First-principles data

(001)-oriented Au6CuAl2 surface (Fmmm), film 12.4 angstroms in thickness by DFT-PBEsol => work function φ 4.88 eV
(11-20)-oriented SrCoNi2 surface (R-3m), film 6.0 angstroms in thickness by DFT-r2SCAN => work function φ 3.39 eV
Fe2Pd8Ag, (100)-oriented film, ~13 Å thick, indexed on the ordered crystal's axes, outermost Fe replaced by Ni by DFT-HSE06 => work function φ 4.59 eV
(111)-oriented L12 VRh3 surface, film 8.7 angstroms in thickness by DFT (LDA) => work function φ 5.33 eV